First-principles data

| Formula | Symmetry | Method | Remark | Result |
|---|---|---|---|---|
| Mn2NbTe4 | C2/m | HSE06 | - | calculated VBM–CBM gap 0.00 eV |
| C4H6N10 | P21/c, No. 14 | rev-vdW-DF2 | doubtful: it includes the strain energy of another functional's geometry | heat of formation 0.03 eV per atom |
| Sr3NiN2O | P4/mmm, No. 123 | SevenNet-l3i5 (machine-learned potential) | not the ground state | wavenumber of the lowest-lying optical phonon at the Brillouin zone centre (negative if imaginary) 80.77 cm-1 |
| C14H8Se2 | P21/c | rVV10 | - | Voigt–Reuss–Hill shear modulus 5.33 GPa; Young's modulus (Voigt–Reuss–Hill average) 14.06 GPa; ν (Hill average) 0.318 |